Calculated properties

1. CuS₂Y (P2₁/c, #14): r2SCAN meta-GGA lattice constant a 6.380 Å, lattice constant b 6.989 Å, lattice constant c 6.724 Å
2. La₂MgOY (P4/mmm, #123), N_O center, 1 in 6: r2SCAN meta-GGA lattice constant a 5.217 Å, lattice constant c 4.719 Å, mean distance from the doped site to its 6 nearest neighbours 2.500 Å, change in volume per atom 0.575 %